First-principles data

* Mg₃Rh₂Au in P4/mmm, No. 123: DFT (r2SCAN) mean Bader effective charge QB of Mg 1.59 e, mean Bader effective charge QB of Rh -1.68 e, mean Bader effective charge QB of Au -1.43 e
* C₁₆H₁₇F₃N₂O₂ in P-1, No. 2: r²SCAN+rVV10 mean Bader effective charge QB of C 0.30 e, mean Bader effective charge QB of H 0.05 e, mean Bader effective charge QB of O -1.15 e, mean Bader effective charge QB of N -0.70 e, mean Bader effective charge QB of F -0.68 e
* Zr₂AlGe₃ in Amm2, No. 38: DFT (r2SCAN) mean Bader effective charge QB of Zr 1.35 e, mean Bader effective charge QB of Al 0.68 e, mean Bader effective charge QB of Ge -1.13 e
* Ca₂VO₄ in P2₁/c, No. 14: r²SCAN+U mean Bader effective charge QB of Ca 1.59 e, mean Bader effective charge QB of V 2.04 e, mean Bader effective charge QB of O -1.31 e
* MnRhIrO6 in P-31c: r²SCAN+U mean Bader effective charge QB of Mn 1.83 e, mean Bader effective charge QB of Rh 1.64 e, mean Bader effective charge QB of Ir 2.08 e, mean Bader effective charge QB of O -0.92 e
* MgNb₂C in P6₃/mmc, No. 194: DFT (r2SCAN) mean Bader effective charge QB of Mg 1.37 e, mean Bader effective charge QB of Nb 0.28 e, mean Bader effective charge QB of C -1.92 e
* VNi₄Ga₃ in P4/mmm, No. 123: DFT (r2SCAN) mean Bader effective charge QB of V 1.00 e, mean Bader effective charge QB of Ni -0.49 e, mean Bader effective charge QB of Ga 0.32 e
* Sc8CP3Se4 in R-3m: DFT (r2SCAN) mean Bader effective charge QB of Sc 1.69 e, mean Bader effective charge QB of C -2.27 e, mean Bader effective charge QB of P -1.88 e, mean Bader effective charge QB of Se -1.39 e
* Re₃Ge₇ in Cmcm, No. 63: DFT (r2SCAN) mean Bader effective charge QB of Re -0.23 e, mean Bader effective charge QB of Ge 0.10 e
* KCrP₂Se₇ in C2, No. 5: r²SCAN+rVV10 mean Bader effective charge QB of K 0.86 e, mean Bader effective charge QB of Cr 1.27 e, mean Bader effective charge QB of P 0.52 e, mean Bader effective charge QB of Se -0.45 e
* Y₃SiS₂ in P-3m1, No. 164: DFT (r2SCAN) mean Bader effective charge QB of Y 1.75 e, mean Bader effective charge QB of Si -2.06 e, mean Bader effective charge QB of S -1.60 e
* K3Np2VSe6 in C2/m: r²SCAN+rVV10 mean Bader effective charge QB of K 0.79 e, mean Bader effective charge QB of Np 1.84 e, mean Bader effective charge QB of V 1.28 e, mean Bader effective charge QB of Se -1.22 e
* AgAuO₂ in P2₁/c, No. 14: DFT (r2SCAN) mean Bader effective charge QB of Ag 0.65 e, mean Bader effective charge QB of Au 1.16 e, mean Bader effective charge QB of O -0.90 e
* Ag3Au2Sn in Fddd: DFT (r2SCAN) mean Bader effective charge QB of Ag 0.09 e, mean Bader effective charge QB of Au -0.40 e, mean Bader effective charge QB of Sn 0.54 e
* La₅NiAu₂ in Pbam, No. 55: DFT (r2SCAN) mean Bader effective charge QB of La 1.08 e, mean Bader effective charge QB of Ni -1.61 e, mean Bader effective charge QB of Au -1.88 e
* K4Ag3Cl10 in I4/mmm: r²SCAN+rVV10 mean Bader effective charge QB of K 0.89 e, mean Bader effective charge QB of Ag 0.83 e, mean Bader effective charge QB of Cl -0.61 e
* SnNbF₇ in P2₁/m, No. 11: r²SCAN+rVV10 mean Bader effective charge QB of Sn 1.74 e, mean Bader effective charge QB of Nb 3.14 e, mean Bader effective charge QB of F -0.70 e
* K₂CeSc₂S₆ in C2/m, No. 12: r²SCAN+rVV10 mean Bader effective charge QB of K 0.82 e, mean Bader effective charge QB of Ce 1.96 e, mean Bader effective charge QB of Sc 1.88 e, mean Bader effective charge QB of S -1.23 e
* C₁₅H₁₂FN₃O₂ in P-1, No. 2: r²SCAN+rVV10 mean Bader effective charge QB of C 0.36 e, mean Bader effective charge QB of H 0.14 e, mean Bader effective charge QB of O -1.19 e, mean Bader effective charge QB of N -1.32 e, mean Bader effective charge QB of F -0.69 e
* Cd₃In₂Te₆ in C2, No. 5: r²SCAN+rVV10 mean Bader effective charge QB of Cd 0.58 e, mean Bader effective charge QB of In 0.83 e, mean Bader effective charge QB of Te -0.56 e
* C₃H₁₀HgI₃N in P2₁/c, No. 14: r²SCAN+rVV10 mean Bader effective charge QB of N -1.08 e, mean Bader effective charge QB of H 0.11 e, mean Bader effective charge QB of Hg 0.43 e, mean Bader effective charge QB of C 0.24 e, mean Bader effective charge QB of I -0.40 e
* AgCl₃ in R-3m, No. 166: r²SCAN+rVV10 mean Bader effective charge QB of Ag 0.66 e, mean Bader effective charge QB of Cl -0.22 e
* La2TiVN5 in Cmc21: DFT (r2SCAN) mean Bader effective charge QB of La 1.93 e, mean Bader effective charge QB of Ti 1.99 e, mean Bader effective charge QB of V 1.91 e, mean Bader effective charge QB of N -1.55 e
* RhAg₂Zn₅ in I4/mmm, No. 139: DFT (r2SCAN) mean Bader effective charge QB of Rh -0.72 e, mean Bader effective charge QB of Ag -0.23 e, mean Bader effective charge QB of Zn 0.24 e
* CeUVO₆ in P-31c, No. 163: r²SCAN+U mean Bader effective charge QB of Ce 2.25 e, mean Bader effective charge QB of U 2.97 e, mean Bader effective charge QB of V 1.98 e, mean Bader effective charge QB of O -1.20 e
* Hf4CuGa in P4/mcc: DFT (r2SCAN) mean Bader effective charge QB of Hf 0.76 e, mean Bader effective charge QB of Cu -1.49 e, mean Bader effective charge QB of Ga -1.53 e
* C₇H₇ClN₄O in P-1, No. 2: r²SCAN+rVV10 mean Bader effective charge QB of C 0.38 e, mean Bader effective charge QB of H 0.07 e, mean Bader effective charge QB of O -1.14 e, mean Bader effective charge QB of N -0.45 e, mean Bader effective charge QB of Cl -0.21 e
* MgRh₄Zn₂Sn in R-3m, No. 166: DFT (r2SCAN) mean Bader effective charge QB of Mg 1.61 e, mean Bader effective charge QB of Rh -0.80 e, mean Bader effective charge QB of Zn 0.39 e, mean Bader effective charge QB of Sn 0.81 e
* KNa3MoO5 in C2/m: DFT (r2SCAN) mean Bader effective charge QB of K 0.85 e, mean Bader effective charge QB of Na 0.87 e, mean Bader effective charge QB of Mo 2.75 e, mean Bader effective charge QB of O -1.24 e
* TeAt in C2/m, No. 12: r²SCAN+rVV10 mean Bader effective charge QB of Te 0.15 e, mean Bader effective charge QB of At -0.15 e
* La₆RhIr₂Au in R3, No. 146: DFT (r2SCAN) mean Bader effective charge QB of La 1.27 e, mean Bader effective charge QB of Rh -1.88 e, mean Bader effective charge QB of Ir -2.06 e, mean Bader effective charge QB of Au -1.64 e
* Ni₃Pt in P4/mmm, No. 123: DFT (r2SCAN) mean Bader effective charge QB of Ni 0.13 e, mean Bader effective charge QB of Pt -0.40 e